Compound & Case & Theory & Remark & Principal ⁷⁵As hyperfine value (smallest in size) [MHz] & Principal ⁷⁵As hyperfine value (middle in size) [MHz] & Principal ⁷⁵As hyperfine value (largest in size) [MHz] \\
\hline
GaAs (gallium monoarsenide) & B substituting for Ga neighboring a vacant Ga site (BGa–VGa), charge 0, spin 3/2, about Cs symmetry, nucleus: As with 3 Ga at 2.46 Å, 3.89 Å from the atom with the most spin, mean of 2 alike & hybrid DFT (HSE06) & the ground state is unsure; the isotropic part lacks core polarization; in a test radical the isotropic part was over 25% off the all-electron value & 120 & 120 & 234 \\
GaN (gallium mononitride) & As substituting for N neighboring Mn substituting for Ga (AsN–MnGa), charge -1, spin 5/2, about C3v symmetry, nucleus: As with 3 Ga at 2.25 Å and 1 Mn at 2.35 Å, part of the defect, 2.35 Å from the atom with the most spin & hybrid DFT (HSE06) & the isotropic part lacks core polarization; in a test radical the isotropic part was over 25% off the all-electron value & 36.4 & 36.4 & 39.3 \\